Calculated properties

Formula & Space group & Theory & Result \\
\hline
Ag$_2$Al$_2$SSe$_3$ & C2, monoclinic & DFT-r2SCAN & shear modulus (Hill average) 18.12 GPa; Young's modulus (Hill average) 49.17 GPa; highest zone-centre vibration of the computed cell 421.7 cm⁻¹; energy of mixing from AgAlSe2 and AgAlS2 in the I-42d structure 2.859 meV/atom; transverse speed of sound in a polycrystal 1.956 km/s; elastic Debye temperature 228.4 K \\
In5As3S2O & Pmm2 & DFT-PBEsol & shear modulus (Hill average) 15.10 GPa; Young's modulus (Hill average) 39.94 GPa; highest zone-centre vibration of the computed cell 692.3 cm⁻¹; Poisson's ratio (Hill average) 0.322; longitudinal speed of sound in a polycrystal 3.464 km/s; transverse speed of sound in a polycrystal 1.774 km/s \\
AuGaTe2 & I-42d & DFT-PBEsol & shear modulus (Hill average) 20.58 GPa; Young's modulus (Hill average) 54.89 GPa; elastic constant C11 72.97 GPa; elastic constant C12 47.13 GPa; elastic constant C13 46.33 GPa; elastic constant C33 69.91 GPa \\
HgI$_6$PdTl$_2$ & C2/m, monoclinic & SevenNet-l3i5 (machine-learned potential) & shear modulus (Hill average) 2.45 GPa; Young's modulus (Hill average) 6.61 GPa; Poisson's ratio (Hill average) 0.347; longitudinal speed of sound in a polycrystal 1.363 km/s; transverse speed of sound in a polycrystal 0.660 km/s; elastic Debye temperature 62.76 K \\
AlSnZr$_4$ & I422, tetragonal & PET-OMat-S (machine-learned potential) & shear modulus (Hill average) 59.84 GPa; Young's modulus (Hill average) 150.1 GPa; elastic constant C11 161.5 GPa; elastic constant C12 66.33 GPa; elastic constant C13 70.09 GPa; elastic constant C33 179.7 GPa \\
Cs$_2$KNa$_3$Rb$_2$S$_4$ & Fmm2, orthorhombic & MACE-MPA-0+D3(BJ) (machine-learned potential) & shear modulus (Hill average) 5.14 GPa; Young's modulus (Hill average) 14.27 GPa; highest zone-centre vibration of the computed cell 218.9 cm⁻¹; energy of mixing from CsRbNa2S2 and CsRbK2S2 in the P4mm structure 10.34 meV/atom; Poisson's ratio (Hill average) 0.387; longitudinal speed of sound in a polycrystal 2.985 km/s \\
Ba2MgS2I2 & I4/mmm & SevenNet-0 (machine-learned potential) & shear modulus (Hill average) 12.70 GPa; Young's modulus (Hill average) 33.11 GPa; elastic constant C11 53.65 GPa; elastic constant C12 30.15 GPa; elastic constant C13 15.78 GPa; elastic constant C33 34.92 GPa \\
Ga2BiSbO8 & Cmmm & DFT-PBEsol & shear modulus (Hill average) 85.92 GPa; Young's modulus (Hill average) 222.4 GPa; Poisson's ratio (Hill average) 0.294; longitudinal speed of sound in a polycrystal 6.356 km/s; transverse speed of sound in a polycrystal 3.431 km/s; elastic Debye temperature 507.5 K \\
Ba2SrAg & P4mm & PET-OMAD-S (machine-learned potential) & shear modulus (Hill average) 8.87 GPa; Young's modulus (Hill average) 21.80 GPa; elastic constant C11 31.77 GPa; elastic constant C12 4.07 GPa; elastic constant C13 6.64 GPa; elastic constant C33 22.93 GPa \\
BaKO$_6$WY & F-43m, cubic & DFT-PBEsol & shear modulus (Hill average) 79.50 GPa; Young's modulus (Hill average) 201.9 GPa; elastic constant C11 305.1 GPa; elastic constant C12 66.70 GPa; elastic constant C44 60.30 GPa \\
BeHgS2 & P-4m2 & PET-MAD-S 1.6 (machine-learned potential) & shear modulus (Hill average) 33.53 GPa; Young's modulus (Hill average) 87.62 GPa; elastic constant C11 123.4 GPa; elastic constant C12 34.30 GPa; elastic constant C13 62.52 GPa; elastic constant C33 118.5 GPa \\
Nb2Ti2CN3 & Pm & SevenNet-l3i5 (machine-learned potential) & shear modulus (Hill average) 135.6 GPa; Young's modulus (Hill average) 348.4 GPa; Poisson's ratio (Hill average) 0.285; longitudinal speed of sound in a polycrystal 8.346 km/s; transverse speed of sound in a polycrystal 4.580 km/s; elastic Debye temperature 688.3 K \\
MgSc$_2$Te$_4$ & R-3m, rhombohedral & PET-MAD-S 1.6+D3(BJ) (machine-learned potential) & shear modulus (Hill average) 19.90 GPa; Young's modulus (Hill average) 49.46 GPa; elastic constant C11 76.25 GPa; elastic constant C12 17.79 GPa; elastic constant C13 15.84 GPa; elastic constant C33 45.49 GPa \\
BiInNa$_2$S$_4$ & P2/m, monoclinic & SevenNet-0 (machine-learned potential) & shear modulus (Hill average) 20.23 GPa; Young's modulus (Hill average) 52.53 GPa; Poisson's ratio (Hill average) 0.298; longitudinal speed of sound in a polycrystal 3.965 km/s; transverse speed of sound in a polycrystal 2.127 km/s; elastic Debye temperature 248.2 K \\
CrGaS$_3$ & Cmc2$_1$, orthorhombic & rVV10 & shear modulus (Hill average) 24.43 GPa; Young's modulus (Hill average) 62.64 GPa; highest zone-centre vibration of the computed cell 386.9 cm⁻¹; largest spin moment on one atom 2.793 μB; Poisson's ratio (Hill average) 0.282 \\
LiTlSSe & Cc & PET-OMat-S (machine-learned potential) & shear modulus (Hill average) 12.77 GPa; Young's modulus (Hill average) 33.57 GPa; Poisson's ratio (Hill average) 0.314; longitudinal speed of sound in a polycrystal 3.040 km/s; transverse speed of sound in a polycrystal 1.583 km/s; elastic Debye temperature 177.4 K \\
NiPtV$_{10}$ & P-1, triclinic & MACE-MPA-0 (machine-learned potential) & shear modulus (Hill average) 59.84 GPa; Young's modulus (Hill average) 163.7 GPa; highest zone-centre vibration of the computed cell 279.2 cm⁻¹; Poisson's ratio (Hill average) 0.367; longitudinal speed of sound in a polycrystal 6.011 km/s; transverse speed of sound in a polycrystal 2.751 km/s \\
InSTi$_2$ & R3m, rhombohedral & SevenNet-l3i5 (machine-learned potential) & shear modulus (Hill average) 31.32 GPa; Young's modulus (Hill average) 83.54 GPa; elastic constant C11 123.2 GPa; elastic constant C12 58.11 GPa; elastic constant C13 62.60 GPa; elastic constant C33 142.2 GPa \\
PdPtRu$_2$ & P4/mmm, tetragonal & SevenNet-0 (machine-learned potential) & shear modulus (Hill average) 31.05 GPa; Young's modulus (Hill average) 89.48 GPa; elastic constant C11 286.8 GPa; elastic constant C12 268.6 GPa; elastic constant C13 220.4 GPa; elastic constant C33 285.6 GPa \\
MoNb4CN4 & P3m1, No. 156 & MACE-MPA-0 (machine-learned potential) & shear modulus (Hill average) 135.2 GPa; Young's modulus (Hill average) 361.1 GPa; elastic constant C11 566.4 GPa; elastic constant C12 267.9 GPa; elastic constant C13 230.6 GPa; elastic constant C33 694.5 GPa \\
O$_3$ZnZr & R3c, rhombohedral & MACE-MPA-0 (machine-learned potential) & shear modulus (Hill average) 61.80 GPa; Young's modulus (Hill average) 162.6 GPa; elastic constant C11 256.6 GPa; elastic constant C12 125.1 GPa; elastic constant C13 95.31 GPa; elastic constant C33 198.6 GPa \\
MoZn$_5$ & Cmmm, orthorhombic & MACE-MPA-0 (machine-learned potential) & shear modulus (Hill average) 49.35 GPa; Young's modulus (Hill average) 131.0 GPa; Poisson's ratio (Hill average) 0.328; longitudinal speed of sound in a polycrystal 4.866 km/s; transverse speed of sound in a polycrystal 2.464 km/s; elastic Debye temperature 338.0 K \\
B$_2$H$_6$Ra & R3m, rhombohedral & PET-MAD-S 1.6 (machine-learned potential) & shear modulus (Hill average) 7.42 GPa; Young's modulus (Hill average) 20.02 GPa; elastic constant C11 40.07 GPa; elastic constant C12 24.69 GPa; elastic constant C13 18.00 GPa; elastic constant C33 20.04 GPa \\
GaHf$_3$Ni$_6$Zn$_2$ & Immm, orthorhombic & MACE-MPA-0 (machine-learned potential) & shear modulus (Hill average) 28.13 GPa; Young's modulus (Hill average) 79.37 GPa; Poisson's ratio (Hill average) 0.411; longitudinal speed of sound in a polycrystal 4.154 km/s; transverse speed of sound in a polycrystal 1.617 km/s; elastic Debye temperature 226.5 K \\
LuPtSi & Pnma, orthorhombic & PET-OMAD-S (machine-learned potential) & shear modulus (Hill average) 54.66 GPa; Young's modulus (Hill average) 145.1 GPa; Poisson's ratio (Hill average) 0.327; longitudinal speed of sound in a polycrystal 4.109 km/s; transverse speed of sound in a polycrystal 2.081 km/s; elastic Debye temperature 267.7 K \\
MoNb & Fd-3m, cubic & DFT-PBEsol & shear modulus (Hill average) 78.78 GPa; Young's modulus (Hill average) 212.5 GPa; elastic constant C11 398.9 GPa; elastic constant C12 152.4 GPa; elastic constant C44 57.92 GPa; Poisson's ratio (Hill average) 0.349 \\
Mg$_3$Si$_4$Y$_2$Zn & Fmmm, orthorhombic & PET-MAD-S 1.6 (machine-learned potential) & shear modulus (Hill average) 43.57 GPa; Young's modulus (Hill average) 109.3 GPa; highest zone-centre vibration of the computed cell 479.9 cm⁻¹; Poisson's ratio (Hill average) 0.255; longitudinal speed of sound in a polycrystal 5.986 km/s; transverse speed of sound in a polycrystal 3.433 km/s \\
InLaO$_3$ & P2$_1$/m, monoclinic & DFT-PBEsol & shear modulus (Hill average) 40.97 GPa; Young's modulus (Hill average) 106.6 GPa; Poisson's ratio (Hill average) 0.301; longitudinal speed of sound in a polycrystal 4.808 km/s; transverse speed of sound in a polycrystal 2.563 km/s \\
BaSi$_2$ & P4$_3$32, cubic & DFT-PBEsol & shear modulus (Hill average) 35.22 GPa; Young's modulus (Hill average) 87.91 GPa; elastic constant C11 89.67 GPa; elastic constant C12 42.46 GPa; elastic constant C44 46.05 GPa; Poisson's ratio (Hill average) 0.248 \\
O$_5$Sc$_2$Ti & Cmcm, orthorhombic & rigid-ion Morse (force field) & shear modulus (Hill average) 70.73 GPa; Young's modulus (Hill average) 187.2 GPa; Poisson's ratio (Hill average) 0.324; longitudinal speed of sound in a polycrystal 8.737 km/s; transverse speed of sound in a polycrystal 4.462 km/s; elastic Debye temperature 637.5 K \\
Fr2Na3ICl4 & Cm & DFT-r2SCAN & shear modulus (Hill average) 6.28 GPa; Young's modulus (Hill average) 16.55 GPa; energy of mixing from Fr2Na3I5 and Fr2Na3Cl5 in the C2/m structure 16.70 meV/atom; Poisson's ratio (Hill average) 0.318; longitudinal speed of sound in a polycrystal 2.489 km/s; transverse speed of sound in a polycrystal 1.287 km/s \\
AuScZnZr & P4mm, tetragonal & MACE-MPA-0 (machine-learned potential) & shear modulus (Hill average) 36.60 GPa; Young's modulus (Hill average) 96.78 GPa; elastic constant C11 115.6 GPa; elastic constant C12 72.88 GPa; elastic constant C13 81.04 GPa; elastic constant C33 115.9 GPa \\